Computed values

We ran rev-vdW-DF2 on the band of the rock of CH3 bonded to N (mixed with the rock of CH3 bonded to C; the higher in wavenumber of 2 such; 3 modes per cell) at the reacting site after the step Si-H* + Hf(NEtMe)4 → Si-Hf(NEtMe)3* + HNEtMe on Si(111), with one H on each top Si atom (1.2 nm² cell) (remark: the product may have lower forms) and found that its harmonic wavenumber (intensity-weighted mean) is 1200 cm-1.

We ran GGA-PBEsol on the band of the bend of OH bonded to Si (mixed with the motion of the slab's own bonds; Si-O stretch of OH bonded to Si; the higher in wavenumber of 2 such; 3 modes per cell) at the reacting site before the step O-H* + Mo(NtBu)2(NMe2)2 → O-Mo(NtBu)2(NMe2)* + HNMe2 on α-cristobalite SiO2(101) with 4.9 single silanols per nm² (1.6 nm² cell) (remark: such values missed their lab check in r2SCAN+rVV10) and found that its harmonic wavenumber (intensity-weighted mean) is 983 cm-1.